First-principles data

a dielectric-dependent hybrid with spin–orbit coupling predicts that the KTa0.75Nb0.25O3/Ba0.5Pb0.5SnO3 interface on PrScO3(001) (remark: this method failed a lab check: barrier for electrons) has an electron barrier from the first layer into the second of -0.173 eV.
r²SCAN+rVV10 with HSE06 band edges predicts that the BeSe(110) (F-43m)/AlInAs2(100) (P-4m2) [zincblende (110)] heterointerface has a valence offset (film less substrate) of -1.09 eV and a conduction offset (film less substrate) of 0.84 eV.
r²SCAN+rVV10 gives In(101) bonded to GaN(11−20) (wurtzite type) a spacing of 2.26 Å.
r²SCAN+rVV10 with HSE06 band edges gives the GaSe/ZrNBr vdW heterojunction (remark: this method failed a lab check: barrier for holes) a hole barrier from the lower sheet into the upper of -0.674 eV.
r²SCAN+rVV10 with HSE06 band edges gives monolayer h-BN on Al(100) an electron barrier of 2.96 eV and a hole barrier of 2.661 eV.
r²SCAN+rVV10 gives the BiClTe/WSi2N4 vdW heterojunction a binding energy of 14.69 meV/Å², a spacing of 3.529 Å and an interface dipole of 0.128 eV.
r²SCAN+rVV10 with dielectric-dependent hybrid r²SCAN band edges gives the GaP(110) (F-43m)/ZnS(110) (F-43m) heterointerface a valence offset (film less substrate) of 1.35 eV. In the lab, the interface of ZnS with GaP shows a valence band offset of 0.83 eV (GaP's edge is the higher).
DFT (r2SCAN) predicts that Te substituting for Ge at the NiGe(010)/Ge(001) interface (1.55×10¹⁴ per cm²) (remark: a lone dopant may differ; an idealized interface; this method failed its lab check) has an energy relative to the main interface site (in place of Ge, in the interior of Ge) of 1.34 eV, an energy relative to the main interface site (in place of Ge, in the seventh atomic layer of Ge) of 1.32 eV, an energy relative to the main interface site (in place of Ge, in the third atomic layer of Ge) of 0.53 eV, an energy relative to the main interface site (in place of Ge, in the second atomic layer of Ge) of 0.00 eV, an energy relative to the main interface site (in place of Ge, in the first atomic layer of Ge) of 0.08 eV and an energy relative to the main interface site (in place of Ge, in the second atomic layer of NiGe) of 0.25 eV.